When Mg₃Pb₅S₈ (space group R3m, no. 160) is calculated with r2SCAN, the formation energy from the elements is -0.87 eV per atom.

When strontium borophosphate (space group P3₂21, no. 154) (on the lattice of BaBPO5) is calculated with PBEsol, the onset energy of strong light absorption (abs. coeff. 10/μm) is 6.924 eV, the R at 589 nm is 6.969 %, the n at 589 nm is 1.717, the extinction coefficient κ (λ = 589 nm) is 0.000, the n at 193 nm is 2.079 and the extinction coefficient κ (λ = 193 nm) is 0.030.

We ran PBEsol on Hg₆TeS₅ (space group P31m, no. 157) (remark: doubtful) and found that its formation energy from the elements is -0.16 eV per atom.

When C₄H₁₂F₄O₂Se₂Sn₂ (space group P1̄, no. 2) (at 2 GPa) is calculated with r2SCAN+D3(BJ), the cell volume per atom is 10.6 Å3/atom.